When CaZrO3 (space group No. 167) is calculated with r2SCANh, the calculated smallest direct gap is 5.364 eV.
When MoTi3S6Se2 (space group No. 12) is calculated with r²SCAN, the formation energy is -1.21 eV per atom.
When Sr2Pb4O4BrCl3 (space group No. 1) (biaxially strained by -3% in the (001) plane) is calculated with r2SCAN+rVV10, the volume is 23.3 Å³ per atom.
When ZrTa3C3Si (space group No. 160) is calculated with r²SCAN, the lattice constant a is 3.174 Å, the lattice constant c is 35.85 Å, the density is 11.12 g/cm³ and the mean distance to the nearest neighbour is 2.275 Å.